Computed values

| compound | system | functional | remark | equilibrium charge state for E_F = E_VBM of a-InGaZnO₄ [e] | stable charge state at the CBM of amorphous InGaZnO₄ [e] |
|---|---|---|---|---|---|
| Ga_Si near the a-SiO₂/a-InGaZnO₄ interface | d = 0.1 Å from interface 1 into a-SiO₂, local coordination 4 × O | HISS | one site in one model; shallow levels aren't counted | 1 | -1 |